Calculated properties

crystal, symmetry, functional, theoretical band gap [eV]
tetragonal BiLa4Sb3Y4, I4mm, HISS, 0.0